Compound; Symmetry; System; Functional; Density of states within about 0.2 eV of the Fermi energy [states/eV per atom]
Sn₂Si₃; R3̄m; lattice fixed to that of Ge₂Si₃; LDA; 0.126